Computed values

According to optB88-vdW//rev-vdW-DF2, the reaction Ru(dmpd)* → Ru(CH3C(CH2)CHC(CH2)CH2)* + H* on Ru(10-15) (dmpd: 2,4-dimethylpentadienyl) (remark: the same calculation in rev-vdW-DF2 missed its lab check) has an activation energy from the adsorbed reactant of 0.69 eV.